Computed values

* tetragonal tungsten bronze Ta5Ba3O15: r²SCAN volume per atom 13.8 Å3/atom
* TlPt4Rb (Cmmm, #65): LDA volume per atom 22.5 Å3/atom
* Ti2AsSe2 (R-3m, #166): r²SCAN+rVV10 volume per atom 20.1 Å3/atom
* Ce2Mo2C3 (C2/m): GGA-PBE volume per atom 15.2 Å3/atom
* PdCs2 (Pnma, #62), ISPIN = 1: r²SCAN+rVV10 volume per atom 40.5 Å3/atom
* MnFe2Ir2Pt (C2/m): r²SCAN volume per atom 13.9 Å3/atom
* Co5O8 (C2/m, #12): r²SCAN+U volume per atom 10.2 Å3/atom
* FeMgK2H6 (Fm-3m, #225), ISPIN = 1: r²SCAN volume per atom 10.8 Å3/atom